## alpha-Al2O3 [R-3c, No. 167], nearest-neighbor Mg_Al–Zn_Al pair, in its lowest form at each charge
r2SCAN results
remark: the supercell may bias an open shell's anisotropy; not checked against measurements
lowest principal value of the elastic dipole tensor for q = -1, EF = E_VBM (positive = expansive): 6.2 eV
middle principal elastic dipole moment at charge -1, Fermi level at VBM (sign convention: positive expands the crystal): 16.1 eV
largest elastic dipole eigenvalue at charge -1, Fermi energy at the valence-band maximum (positive if the lattice expands): 19.1 eV

## amorphous In-Ga-Zn-O (In:Ga:Zn = 10:1:1), In atom (bonded to 5 O at 2.07 to 2.31 Å), defect-free, quenched sample 7
LAK on r2SCAN geometries results
remark: such values missed their lab check, which had only other elements; a learned potential made the glass
¹¹⁵In quadrupole coupling C_Q (eQV_zz/h): -166 MHz

## gas-phase addition reaction between Ta((CH3)3CN)(N(CH3)2)3 and SiH2Cl2 that gives Ta(SiH2ClNC(CH3)3)(N(CH3)2)3Cl
ωB97X-D3(BJ) results
Si–Cl distance in the product (broken bond): 3.52 angstrom
MBO of the broken Si–Cl bond in the product: 0.00
Ta–Cl internuclear separation for the product's new bond: 2.46 angstrom
Mayer bond order of the product's new tantalum–chlorine bond: 0.95
Si–N internuclear separation for the product's new bond: 1.69 angstrom
Mayer bond order of the product's new silicon–nitrogen bond: 1.14

## adsorbate-free Cu (110) facet, Cl atom (in ClMoO2; bonded to Mo, and to Cu of the surface) of the adsorbed product of the step MoO2Cl2 → MoO2Cl* + Cl*, coverage 0.93 per nm²
RPBE ΔSCF on r2SCAN+rVV10 geometries results
remark: its lab check passed, but had no case like this; not fully relaxed in its magnetic state; the product may have lower forms
EB(Cl 2p3/2) (EF = 0, calibrated to one experimental line): 199.01 eV

## NbSi2 [P6222, No. 180], Sn diffusing by the vacancy mechanism, on Si's site, paired with a vacancy of Si
optB86b-vdW on r2SCAN geometries results
remark: the same calculation in r2SCAN missed its lab check
Ea for diffusion at constant cv: 0.50 eV

## N replacing O in the Mo(110)/m-HfO2(010)/Mo(110) MIM stack, 4.4 Å from the electrode's outer plane at interface 1, in the monoclinic HfO2, at a site bonded to 3 Hf, 9.4×10¹³ per cm²
LAK results
remark: one site in one model
Bader electron transfer from the defect to the electrode: -0.26
Bader partial charge of N: -1.70 e

## hydroxylated rutile SnO2(110), with 4.7 terminal OH and 4.7 bridging OH per nm², etch step *Sn + *OH + HF(g) → *Sn-F + H2O(g) (HF turning OH into H2O), 1.29 nm² cell
r2SCAN+rVV10 results
remark: sensitive to the slab's thickness
Δμ per cell along the outward normal (final minus initial surface, any gaseous product removed): -0.13 e Å

## interstitial H inside the layer in free-standing monolayer 1T-PtS2
HSE06 results
charge state with the lowest formation energy at midgap EF: 0.00 e
most positive stable charge state: 1 e
lower limit of the stable charge-state range: -1 e

## baddeleyite-type HfO2, nearest-neighbor Sn_Hf–W_Hf pair, charge 0, spin 1, about C1 symmetry, nucleus: O with 1 W at 2.04 Å, 1 Hf at 2.05 Å and 1 Sn at 2.10 Å, 2.04 Å from the atom with the most spin
HSE06 results
¹⁷O isotropic hyperfine coupling constant: 1.78 MHz
uniaxial hyperfine constant b of the oxygen-17 nucleus (A∥ = a + 2b): -4.13 MHz
¹⁷O NQCC: 3.37 MHz
EFG asymmetry parameter η: 0.73
Voronoi spin population of the atom: 0.083 electrons
p contribution to the site's PAW-sphere spin magnetisation: 0.022 electrons

## bilayer of BiTeI (I-Bi-Te from the bottom) on BiTeI (Te-Bi-I from the bottom) sliding from AbC AcB to AbC BaC stacking, sites lettered from the bottom, anions in capitals
r2SCAN+rVV10 results
remark: not checked against measurements
interlayer slip barrier per unit interface area: 1.008 meV/Å²
interlayer shear strength: 204 MPa
monolayer (1L) 2D stiffness C11: 31.5 N/m
monolayer (1L) 2D stiffness C12: 8.8 N/m

## Ga_Al substitutional defect near the Al2O3/GaN(0001) interface, 4.8 Å into the amorphous Al2O3 from interface 1, the Ga face, (0001), of GaN against Al2O3, at a site bonded to 4 O
TASK results
remark: one site in one model; a metastable level in HSE06; the same calculation in HSE06 missed its lab check
trap energy ET − EV for the -1/-2 transition, with respect to the GaN valence band: 2.95 eV

## O vacancy–H complex near the amorphous Al2O3/bixbyite In2O3(001) interface, 0.0 Å into the amorphous Al2O3 from interface 2
r2SCAN results
remark: one site in one model; a nearby site is lower; a lower state of another sort isn't counted; the passivant doesn't stay bonded at the defect; its depth differs with its charge; not checked against measurements
H binding energy at fixed charge state q = +1 (free-atom reference, positive = bound): 3.71 eV

## bare (-111) surface of monoclinic ZrO2, N atom (bonded to 2 C and Si, and to Zr of the surface; one of 2 alike) of intact adsorbed SiH(NMe2)3, coverage 0.75 per nm²
r2SCAN+rVV10 results
bonded N–C distance: 1.47 angstrom
bonded N–Si distance: 2.00 angstrom
adsorbate–surface N–Zr bond length: 2.27 angstrom
z − z(top heavy atom of the adsorbate-free surface): 1.4 angstrom

## Si(111):H (1 H on each outermost Si), one impact of a neutral 25 eV Ar atom, incident along the normal, on a line that passes 1.72 Å from H 1.5 Å above the top and 1.72 Å from Si at the top, slab at 0 K
r2SCAN molecular dynamics results
remark: one trajectory, not a mean
Ar projectile depth at deepest penetration (from the topmost host atom, positive downward): 4.41 angstrom
minimum projectile–H distance along the trajectory: 2.10 angstrom
minimum projectile–Si distance along the trajectory: 1.75 angstrom
largest kinetic energy acquired by a recoiling Si atom of the target: 4.05 eV
largest kinetic energy acquired by a recoiling H atom of the target: 0.83 eV

## amorphous Ga-Zn oxide (Ga:Zn = 5:1), Ga atom (neighbours O at 1.81, 1.84 and 1.86 Å; nearest metal Ga at 2.84 Å; 1.74 Å from the defect) with the most spin in its sphere at an O vacancy with one H 2.3 Å away (charge 0; as H on metal; the missing O was bonded to 3 Ga; the metals nearest to the vacant site are Ga at 1.6 Å, Ga at 1.7 Å, Ga at 1.9 Å, Zn at 3.2 Å and Ga at 3.3 Å)
r2SCAN results
remark: a learned potential made the glass; this form is never the stable one in HSE06
atomic s spin population ρs in the PAW sphere: 0.084 electrons
p spin population ρp inside the atom's PAW sphere: 0.094 electrons
net spin of d character in the atom's projector augmented-wave sphere: 0.010 electrons

## hydroxylated hexagonal La2O3(0001), with 10.0 OH per nm², surface O atom (bonded to H and 2 La; accepting an H bond from O, donating an H bond to O; 0.4 Å below the adsorbate-free surface's top heavy atom) beside the adsorbed product of the step OH* + H2O2 → OOH* + H2O, coverage 0.83 per nm²
PBEsol ΔSCF on r2SCAN+rVV10 geometries results
remark: its lab check passed, but had no case like this; one of several forms of this termination; the surface is metastable, as it has a lower form; the substrate's O line converged slowly; the product may have lower forms; a little less sure, as it converged slowly
O 1s binding energy shift relative to the substrate peak: 2.12 eV

## Si2N2O glass, reaction Si-N + CH3OH → Si-OCH3 + H-N of one molecule with one Si-N bond, at one 1.75 Å bond picked as typical, with the attacked Si bonded to 1 O and 3 N, and the leaving N to 3 Si at angles of 87° and 134° to the bond, with the molecule beside it, before it reacts
r2SCAN+rVV10 results
remark: a learned potential made the glass; other bonds change too
Si···N separation of the attacked centre and the leaving atom: 1.76 angstrom
interatomic distance from the attacked Si center to the O of the reacting molecule: 3.47 angstrom
O(molecule)–H(transferred) distance: 0.98 angstrom
distance between the leaving-group nitrogen and the transferring hydrogen: 3.77 angstrom

## a Ga vacancy near the interface of SiO2 on GaN(1-100), 1.5 Å into the GaN from interface 2, at a site bonded to 4 N
HSE06 results
remark: one site in one model; one charge is only metastable; the defect moves or rebonds away from this site; this method missed its lab check
trap energy ET − EV for the +4/+3 transition, with respect to the GaN valence band: -0.43 eV
(+4/+3) charge transition level below the CBM of GaN: 3.64 eV
defect level (+4/+3) above EV of a-SiO2: 0.84 eV
conduction band minimum of amorphous SiO2 minus the (+4/+3) charge transition level: 6.63 eV

## CH3* → CH2* + H* on θ-CuAl2(101) (Al/Cu-terminated)
harmonic transition-state theory on optB88-vdW//rev-vdW-DF2 results
remark: the same calculation in rev-vdW-DF2 missed its lab check on barriers
decadic logarithm of the forward rate coefficient in s⁻¹ at 200 °C: -1.6
decadic logarithm of the forward rate coefficient in s⁻¹ at 300 °C: 0.8
decadic logarithm of the forward rate coefficient in s⁻¹ at 400 °C: 2.5
log10 of the site-normalized backward rate constant in s⁻¹ at unit coverages, 300 °C: 6.0

## wurtzite GaN [P63mc, No. 186], nearest-neighbor Al_Ga–Li_Ga pair, net spin 2 μB at charge 0 and 1 μB at charge -1
HSE06 results
remark: the carrier changes its orbital on the way; from an extrapolated curve; such barriers missed their lab check, and real ones can be far lower
Marcus electron-capture barrier, q = 0: 1.80 eV
classical hole-capture energy barrier from the crossing of the configuration-coordinate curves, initial charge -1: 0.01 eV
Marcus barrier height for hole trapping at the defect with charge -1: 0.00 eV

## vacant In site near the interface of Al2O3 with In-terminated InP(001), 0.2 Å into the InP from interface 1, the upper cation-terminated (001) face of InP against Al2O3, at a site bonded to 3 O + 2 P
HSE06 results
remark: one site in one model; this method missed its lab check
A_iso(P-31) at the site of maximum spin density, q = 0: 151.7 MHz

## TiB2 [P6/mmm, No. 191], V_Ti–N complex
RPBE on rescaled r2SCAN geometries results
remark: not checked against measurements
log10 of the vacancy concentration per host atom required to trap 50% of the N at 100 °C: -27.1
log10 of the vacancy concentration per host atom required to trap 50% of the N at 400 °C: -15.2
log10 of the vacancy concentration per host atom required to trap 50% of the N at 800 °C: -9.8

## ordered Hf0.5Zr0.5O2 [Pc, No. 7], nearest-neighbor Mg_Hf–Sc_Hf pair, an ordered alloy, in its lowest form at each charge
r2SCAN results
remark: not checked against measurements
Ω_rel for q = -1 with EF at the valence-band maximum: 3.3 Å^3
relaxation volume of the defect with charge -1, electron chemical potential at the CBM: 1.2 Å^3
dE_f/dε_∥ ((001) biaxial strain, tension positive, charge state -1, EF = E_VBM): 29 meV/%
∂E_form/∂ε for [100] uniaxial loading with free lateral relaxation, tensile strain positive, charge -1, Fermi energy at the VBM: 77 meV/%

## amorphous Ga-Zn mixed oxide with a molar Ga-to-Zn ratio of 1:1, Zn atom (with a share of the trapped electrons; neighbours O at 1.96, 2.10 and 2.13 Å; nearest metal Ga at 2.59 Å; 1.66 Å from the defect) at an O vacancy (charge 0; the missing O was bonded to 2 Ga and 1 Zn; nearest metals Ga at 1.6 Å, Zn at 1.7 Å, Ga at 2.8 Å, Zn at 3.0 Å and Ga at 3.2 Å)
r2SCAN results
remark: not checked against measurements; a learned potential made the glass; with the core hole its sign may differ
Zn 1s binding energy shift in the initial-state approximation, relative to the Zn mean in the pristine film: 0.63 eV
Zn 1s binding energy shift without final-state effects, relative to the same atom in the absence of the defect: 0.45 eV